DFT results

Crystal & Symmetry & Functional & Net magnetic moment [μB/atom] \\
\hline
orthorhombic Sc$_{2}$SnTe$_{4}$ & Pnma, orthorhombic & r2SCAN+rVV10 & 0.00 \\